First-principles data

half-Heusler MgCuSb in F$\bar{4}$3m, #216, using the MgRhSb cell parameters; DFT (LDA) (remark: without LO-TO splitting); highest Γ-point phonon frequency: 215 1/cm